Simulation summary

Calculations on S on O's site next to interstitial O in alpha-quartz SiO2 (P3221) (charge -1, spin 1/2, about C1 symmetry, nucleus: S with 1 Si at 2.09 Å and 1 O at 2.40 Å, part of the defect and with the most spin) with DD-PBE0 on HSE06 geometries (remark: this charge is never the stable one; the isotropic part lacks core polarization) yield an isotropic ³³S hyperfine coupling a of 11.9 MHz and an axial ³³S hyperfine coupling b (A∥ = a + 2b) of 78.7 MHz.